Computed values

Calculations on splitting of chemisorbed SiIN(CH3)2 into adsorbed SiN(CH3)2 and an iodine adatom on Si-terminated WSi2(112) with the tetragonal structure with harmonic transition-state theory on r2SCAN+rVV10//rev-vdW-DF2 (remark: the same calculation in rev-vdW-DF2 missed its lab check on barriers) yield a log10 of the rate constant of the forward reaction in s⁻¹ at 200 °C of 11.2, a log10 of the rate constant of the forward reaction in s⁻¹ at 300 °C of 11.4, a log10 of the rate constant of the forward reaction in s⁻¹ at 400 °C of 11.5 and a lg(k_rev/s⁻¹) at 300 °C, site-normalised, unit coverages of 9.7.
Calculations on a surface Hf atom (bonded to 6 O, and to O of the adsorbate; 1.8 Å below the adsorbate-free surface's top heavy atom; one of 2 alike) beside reacted acetylacetone (enol) (split into C5H7O2 (on Hf) and H (on O)) on HfO2(-111) (monoclinic, hydroxylated, 2.3 terminal OH nm⁻² + 2.3 bridging OH nm⁻²) (at a coverage of 0.76/nm²) with r2SCAN ΔSCF on r2SCAN+rVV10 geometries (remark: its lab check passed, but had no case like this; other products may be lower; less sure for a transition metal in a compound) yield a Hf 4f7/2 chemical shift referenced to the substrate's own Hf 4f7/2 line of 0.12 eV, a Hf 4f7/2 initial-state shift vs. the substrate line of 0.07 eV and a Hf 4f7/2 final-state shift vs. the substrate line of 0.05 eV.
Calculations on HCl adsorbate on a clean amorphous InGaZnO4 substrate (not dissociated, surface concentration 0.86E14 cm-2) with r2SCAN+rVV10 (remark: one small patch, and a learned potential made the glass; at best metastable, as a reacted form is lower in r2SCAN+rVV10) yield a min. d(H···O), H-bond with the adsorbed molecule's Cl-H as the donor of 1.46 angstrom and a largest change in Cl-H bond length on adsorption of 0.110 angstrom.
Calculations on the reaction O-H* + SiMe3(NMe2) → O-SiMe3* + HNMe2 (first ligand exchange) on amorphous Al2O3 with 7.2×10¹⁴ OH/cm² (lateral cell area of 1.11 nm²) with ωB97M-V//r2SCAN+rVV10 (remark: r2SCAN+rVV10 missed its lab check on barriers; one patch of a glass that a learned potential made; the barrier may be largely the molecule's release from another site; the saddle may be that of another motion) yield an activation barrier relative to the adsorbed state of 0.86 eV, a transition-state energy relative to the separated reactants of -0.43 eV, a barrier for the back reaction of the adsorbed products of 1.27 eV and an E_a,overall incl. desorption (largest energy increase from any state to a later one) of 0.91 eV.